SiAs (space group R3m), on the lattice of SiP | r²SCAN+D3(BJ) | average nearest-neighbor distance 2.316 angstrom | avg. NN distance at the As site (3 neighbors) 2.316 angstrom
orthorhombic In5P2Sb3 (space group #71), +3.38% [100]/[001] shear strain | DFT (r2SCAN) | average nearest-neighbor distance 2.816 angstrom | shortest P nearest-neighbour distance 2.659 angstrom | distance from P to its farthest first-shell neighbor 2.927 angstrom
trigonal calcium metavanadate (space group #162), lattice fixed to that of SrV2O6 | hybrid DFT (HSE06) | average nearest-neighbor distance 1.937 angstrom | avg. NN distance at the Ca site (6 neighbors) 2.505 angstrom
trigonal Ir7Ge2Si2 (space group #156), lattice fixed to that of Ni7Ge2Si2 | DFT (r2SCAN) | average nearest-neighbor distance 2.313 angstrom | mean first-shell distance ⟨R⟩ for the Ir site 2.521 angstrom
ZnSn2O5 (space group C2/c), on the lattice of ZnGe2O5 | DFT (r2SCAN) | average nearest-neighbor distance 1.861 angstrom | mean first-shell distance ⟨R⟩ for the Sn site 1.927 angstrom
Sr4NbSb3O14 (space group Cm), +2% biaxial strain in the (001) plane, other dimensions held | DFT (PBEsol) | average nearest-neighbor distance 2.065 angstrom | shortest O nearest-neighbour distance 1.901 angstrom | distance from O to its farthest first-shell neighbor 2.136 angstrom
tetragonal Ru2Ir9Co (space group #123), ε_biax = +2.4% in the (001) plane, all other strains zero | DFT (PBEsol) | average nearest-neighbor distance 2.701 angstrom | shortest Co nearest-neighbour distance 2.701 angstrom | distance from Co to its farthest first-shell neighbor 2.748 angstrom
Zr2MoGe2 (space group P4/mbm), on the lattice of Ti2MoGe2 | DFT (r2SCAN) | average nearest-neighbor distance 2.513 angstrom | avg. NN distance at the Zr site (6 neighbors) 2.648 angstrom
trigonal TiMo3Se2Te6 (space group #156), ε_biax = -1.5% in the (0001) plane, all other strains zero | r²SCAN+rVV10 | average nearest-neighbor distance 2.659 angstrom | shortest Ti nearest-neighbour distance 2.519 angstrom | distance from Ti to its farthest first-shell neighbor 2.773 angstrom
tetragonal Mg4GaPb5 (space group #123), lattice fixed to that of Mg4GaSn5 | DFT (r2SCAN) | average nearest-neighbor distance 3.154 angstrom | avg. NN distance at the Pb site (12 neighbors) 3.217 angstrom
monoclinic MoIr3Pt2 (space group #12), lattice fixed to that of MoIr3Co2 | DFT (PBEsol) | average nearest-neighbor distance 2.607 angstrom | avg. NN distance at the Pt site (12 neighbors) 2.648 angstrom
Mn2Co21B6 (space group Fm-3m), +1.5% biaxial strain in the (001) plane, other dimensions held | DFT (PBEsol) | average nearest-neighbor distance 2.098 angstrom | shortest Mn nearest-neighbour distance 2.349 angstrom | distance from Mn to its farthest first-shell neighbor 2.349 angstrom
tetragonal Hf8In (space group #139), lattice fixed to that of Ti8In | DFT (r2SCAN) | average nearest-neighbor distance 2.901 angstrom | avg. NN distance at the Hf site (12 neighbors) 2.928 angstrom
orthorhombic CBrN (space group #59), lattice fixed to that of CIN | HSE06+D3 | average nearest-neighbor distance 1.365 angstrom | mean first-shell distance ⟨R⟩ for the Br site 1.780 angstrom
cubic TiGa7 (space group #225), ε_biax = +1% in the (001) plane, all other strains zero | DFT (r2SCAN) | average nearest-neighbor distance 2.876 angstrom | shortest Ga nearest-neighbour distance 2.876 angstrom | distance from Ga to its farthest first-shell neighbor 2.890 angstrom
hexagonal gadolinia, +1.8% [11-20]/[1-100] shear strain | DFT (PBEsol) | average nearest-neighbor distance 2.294 angstrom | shortest O nearest-neighbour distance 2.229 angstrom | distance from O to its farthest first-shell neighbor 2.604 angstrom
tetragonal VPd5Si (space group #123), lattice fixed to that of TiPd5Si | DFT (r2SCAN) | average nearest-neighbor distance 2.530 angstrom | avg. NN distance at the V site (12 neighbors) 2.769 angstrom
V4CrCN4 (space group I4mm), on the lattice of Ti4CrCN4 | DFT (PBEsol) (remark: doubtful) | average nearest-neighbor distance 2.038 angstrom | avg. NN distance at the V site (6 neighbors) 2.104 angstrom
Ge3TeSeS4, two-dimensional structure | DFT (r2SCAN) | average nearest-neighbor distance 2.444 angstrom | thickness between the outermost atoms 3.247 angstrom | length of lattice vector a 6.110 angstrom | b 10.58 angstrom | avg. NN distance at the Ge site (6 neighbors) 2.499 angstrom
orthorhombic tridymite (silica) (space group #20), ε_biax = +2.4% in the (010) plane, all other strains zero | hybrid DFT (HSE06) | average nearest-neighbor distance 1.606 angstrom | shortest Si nearest-neighbour distance 1.604 angstrom | distance from Si to its farthest first-shell neighbor 1.609 angstrom
NbRhCo4 (space group F-43m), spins up-up-down-down | DFT (PBEsol) | average nearest-neighbor distance 2.456 angstrom
orthorhombic BaAg2MnSe4 (space group #23), lattice fixed to that of BaAg2MnS4 | DFT (PBEsol) | average nearest-neighbor distance 2.451 angstrom | avg. NN distance at the Se site (3 neighbors) 2.474 angstrom
Sn2Cd3Se2Te3 (space group R-3m), on the lattice of Sn2Ge3Se2Te3 | DFT (r2SCAN) | average nearest-neighbor distance 2.969 angstrom | avg. NN distance at the Cd site (6 neighbors) 2.929 angstrom
orthorhombic Fe5Co6In (space group #71), ε_biax = +1.6% in the (001) plane, all other strains zero | DFT (PBEsol) | average nearest-neighbor distance 2.422 angstrom | shortest Fe nearest-neighbour distance 2.386 angstrom | distance from Fe to its farthest first-shell neighbor 2.922 angstrom
Tm2O2Se (space group P-3m1), on the lattice of Tm2O2S | DFT (PBEsol) | average nearest-neighbor distance 2.323 angstrom | avg. NN distance at the Se site (6 neighbors) 2.847 angstrom
WZ gallium arsenide, +5.4% [0001]/[1-100] shear strain | hybrid DFT (HSE06) | average nearest-neighbor distance 2.443 angstrom | shortest As nearest-neighbour distance 2.440 angstrom | distance from As to its farthest first-shell neighbor 2.474 angstrom
cubic zinc telluride (space group #216), +2.25% [110]/[001] shear strain | hybrid DFT (HSE06) | average nearest-neighbor distance 2.651 angstrom | shortest Te nearest-neighbour distance 2.651 angstrom | distance from Te to its farthest first-shell neighbor 2.671 angstrom
tetragonal Sr2CuGaO3S (space group #129), +1.8% [001]/[110] shear strain | hybrid DFT (HSE06) | average nearest-neighbor distance 2.183 angstrom | shortest O nearest-neighbour distance 1.874 angstrom | distance from O to its farthest first-shell neighbor 1.971 angstrom
monoclinic Ag6AlSn3 (space group #8), lattice fixed to that of Ag6AlGa3 | DFT (PBEsol) | average nearest-neighbor distance 2.741 angstrom | avg. NN distance at the Sn site (12 neighbors) 2.896 angstrom
monoclinic Al5Te6 (space group #12), lattice fixed to that of In5Te6 | DFT (PBEsol) | average nearest-neighbor distance 2.851 angstrom | avg. NN distance at the Al site (6 neighbors) 2.989 angstrom
In4Al2Sb3As3 (space group P-4m2), +2.4% biaxial strain in the (001) plane, other dimensions held | DFT (r2SCAN) | average nearest-neighbor distance 2.689 angstrom | shortest Sb nearest-neighbour distance 2.704 angstrom | distance from Sb to its farthest first-shell neighbor 2.835 angstrom
cubic ReCo2Si (space group #225), lattice fixed to that of MnCo2Si | DFT (PBEsol) | average nearest-neighbor distance 2.408 angstrom | avg. NN distance at the Re site (8 neighbors) 2.408 angstrom